Calculated properties

crystal; space group; case; functional; result
Sr2CrF8; C2/m; -; r2SCAN with spin–orbit coupling; "Cr orbital moment for magnetization along [−0.61 0 1] -0.053 μ_B; Cr orbital moment for magnetization along [0.42 0 1] -0.036 μ_B"
MgFeRh; P4/nmm; -; r2SCAN with spin–orbit coupling; "magnetocrystalline anisotropy energy per unit volume 0.022 MJ/m³; magnetic anisotropy ΔE 0.0062 meV per magnetic atom"
In₈SbAs₇; F4̄3m; Sb 3d5/2 core level; HSE06 hybrid DFT; electron binding energy with the Fermi level taken as zero 524.48 eV
dicobalt nitride; Pbcn; -; r2SCAN with spin–orbit coupling; "m_orb(Co) for M ∥ a 0.038 μ_B; orbital moment of Co for c-axis magnetisation 0.031 μ_B"